Simulation summary

formula	symmetry	theory	remark	E_onset (direct absorption, α = 1/μm) [eV]	calculated onset–gap separation (E_onset − E_gap) [eV]	E_onset (direct absorption, α = 10/μm) [eV]	direct-transition absorption coefficient α(589 nm) [per μm]	theoretical maximum power conversion efficiency of a 0.5 μm thick solar cell from direct absorption [%]
Rb2Mn(SO4)F3	P21/c	r2SCAN+U shifted to the HSE06 gap	-	4.43	0.83	4.59	0.00	0.2
Cs8H3Br4Cl	R-3m	r2SCAN+rVV10 shifted to the HSE06 gap	-	4.36	0.15	4.65	0.00	0.0
Sr₃CuTa₂O₉	No. 12	r2SCAN shifted to the HSE06 gap	-	3.93	0.13	5.02	0.00	0.1
C₁₀H₂₈Co₂N₂O₁₈	No. 2	r2SCAN+U+rVV10 shifted to the HSE06 gap	-	5.29	0.34	6.88	0.00	0.0
K₃Sm₂TbSe₆	No. 12	r2SCAN+rVV10 shifted to the HSE06 gap	4f levels left out	3.36	0.71	3.48	0.00	1.5
C₄H₁₀K₂O₁₂P₄Zn₂	No. 2	r2SCAN+rVV10 shifted to the HSE06 gap	-	7.11	0.40	7.71	0.00	0.0
Pb₂ZnTeO₆	No. 12	r2SCAN shifted to the HSE06 gap	-	3.79	0.96	4.84	0.00	0.2
MnZrCl₆	No. 148	r2SCAN+U+rVV10 shifted to the HSE06 gap	-	4.02	0.03	4.22	0.00	0.0